alpha-quartz silica, B_Si-V_O associate, charge 0, spin 1/2, about C1 symmetry, nucleus: O with 1 B at 1.36 Å and 1 Si at 1.62 Å, 3.55 Å from the atom with the most spin
functional: HSE06
site-projected net spin of p character (PAW sphere): 0.006 electrons

HZO (space group Pc), H_i-H_i associate, polar orthorhombic phase, Hf and Zr in alternate (001) planes, charge -1, spin 1/2, about C1 symmetry, nucleus: O with 1 H at 2.02 Å, 2 Hf at 2.06 to 2.07 Å and 1 Zr at 2.25 Å, 2.25 Å from the atom with the most spin
functional: HSE06
remark: this charge is never the stable one
site-projected net spin of p character (PAW sphere): 0.011 electrons

beta-Ga2O3 (space group C2/m), P on O's site, charge +2, spin 1/2, on the O site with 3 Ga at a mean 1.91 Å, about C1 symmetry, nucleus: O with 1 P at 1.64 Å and 2 Ga at 1.95 to 2.23 Å, 1.64 Å from the atom with the most spin
functional: HSE06
remark: this charge is never the stable one
site-projected net spin of p character (PAW sphere): 0.073 electrons

theta-alumina, N_O defect, charge 0, spin 1/2, on the O site with 3 Al at a mean 1.79 Å, about Cs symmetry, nucleus: O with 3 Al at 1.76 to 1.88 Å, 2.61 Å from the atom with the most spin
functional: HSE06
site-projected net spin of p character (PAW sphere): 0.045 electrons

monoclinic HfO2 (space group P21/c), interstitial O next to interstitial O, charge -1, spin 1/2, about C1 symmetry, nucleus: O with 1 O at 2.01 Å and 3 Hf at 2.08 to 2.25 Å, 2.01 Å from the atom with the most spin
functional: HSE06
remark: this charge is never the stable one
site-projected net spin of p character (PAW sphere): 0.358 electrons

β-Si3N4 (space group P63/m), B on Si's site next to P on Si's site, charge +1, spin 1/2, about C1 symmetry, nucleus: N with 3 Si at 1.74 Å, 2.83 Å from the atom with the most spin
functional: HSE06
site-projected net spin of p character (PAW sphere): 0.064 electrons

InGaZnO4 (space group P2/m), N on O's site next to Si on Ga's site, Ga and Zn ordered in rows, charge +1, spin 1/2, on the O site with 2 Ga and 2 Zn at a mean 2.03 Å, about C1 symmetry, nucleus: O with 1 Ga at 1.85 Å and 2 Zn at 1.95 to 1.96 Å, 2.67 Å from the atom with the most spin
functional: HSE06
site-projected net spin of p character (PAW sphere): 0.054 electrons

wurtzite zinc oxide (space group P63mc), C_O defect, charge -1, spin 1/2, about C1 symmetry, nucleus: O with 4 Zn at 1.95 to 2.03 Å, 3.22 Å from the atom with the most spin
functional: HSE06
site-projected net spin of p character (PAW sphere): 0.021 electrons

wurtzite GaN (space group P63mc), interstitial Ga, charge +2, spin 1/2, about C3v symmetry, nucleus: N with 5 Ga at 1.95 to 2.23 Å, 1.95 Å from the atom with the most spin, mean of 3 alike
functional: HSE06
site-projected net spin of p character (PAW sphere): 0.043 electrons

sinoite (disilicon dinitride oxide), N_O-H_i associate, charge -1, spin 1/2, about Cs symmetry, nucleus: N with 1 H at 1.03 Å and 2 Si at 1.70 Å, part of the defect, 1.7 Å from the atom with the most spin
functional: HSE06
remark: this charge is never the stable one
site-projected net spin of p character (PAW sphere): -0.003 electrons

anatase TiO2 (space group I41/amd), Ge on Ti's site, charge +1, spin 1/2, about Cs symmetry, nucleus: O with 3 Ti at 1.92 to 2.00 Å, 2.72 Å from the atom with the most spin, mean of 2 alike
functional: HSE06
site-projected net spin of p character (PAW sphere): 0.034 electrons

bixbyite indium oxide, Mg_In-V_In associate, charge -1, spin 1/2, on the In site with 6 O at a mean 2.18 Å and the In site with 6 O at a mean 2.19 Å, about C1 symmetry, nucleus: O with 1 O at 1.31 Å and 2 In at 2.42 to 2.49 Å, 1.31 Å from the atom with the most spin
functional: HSE06
site-projected net spin of p character (PAW sphere): 0.369 electrons

w-aluminum nitride, P_N defect, charge +3, spin 1/2, about C1 symmetry, nucleus: N with 4 Al at 1.83 to 1.91 Å, 3.19 Å from the atom with the most spin, mean of 2 alike
functional: HSE06
remark: a lower, rearranged state exists
site-projected net spin of p character (PAW sphere): 0.053 electrons

periclase (magnesium oxide), V_Mg-V_O associate, charge +1, spin 1/2, about C4v symmetry, nucleus: O with 5 Mg at 2.02 to 2.06 Å, 3.07 Å from the atom with the most spin, mean of 4 alike
functional: HSE06
site-projected net spin of p character (PAW sphere): 0.020 electrons